First-principles data

At the r2SCAN+rVV10 level, a substrate-free Hf0.5Zr0.5O2 film with a thickness of 8 cation layers, cut parallel to the (011) plane of the polar Pca21 crystal (polar c axis, layer-by-layer Hf/Zr ordering, 1 adsorbed HF per face per 37 Å² surface unit cell) (remark: not checked against measurements; it may have no barrier to the lower form; only metastable) shows a polar displacement at the film centre normalised to bulk, projected on the bulk polarisation direction of 63 %, a mid-film cation–anion polar displacement (in-plane magnitude) of 0.193 Å and an out-of-plane cation displacement relative to the anions at the slab centre (towards the positive face) of 0.067 Å.

At the r2SCAN+rVV10 level, a substrate-free ZrO2 film with a thickness of 6 cation layers, cut parallel to the (100) plane of the polar Pca21 crystal (polar c axis, coverage of 1 NH3 per 26 Å² on each face) (remark: not checked against measurements) shows a polar displacement at the film centre normalised to bulk, projected on the bulk polarisation direction of 94 %, a mid-film cation–anion polar displacement (in-plane magnitude) of 0.272 Å and an out-of-plane cation–anion polar displacement magnitude δ⊥ at the film center of 0.000 Å.

At the r2SCAN+rVV10 level, a free-standing (101) film of 8 cation layers cut from polar orthorhombic (Pca21) HfO2 (polar axis c, at +3% biaxial strain, bare) (remark: not checked against measurements; it may have no barrier to the lower form; only metastable) shows a polar displacement at the film centre normalised to bulk, projected on the bulk polarisation direction of 51 %, a mid-film cation–anion polar displacement (in-plane magnitude) of 0.124 Å and an out-of-plane cation displacement relative to the anions at the slab centre (towards the positive face) of 0.064 Å.